Computed values

wurtzite beryllium monoxide (P6₃mc), Ptᵢ; r2SCAN meta-GGA; nearest-neighbour Pt–Be distance, charge state -4: 2.01 Å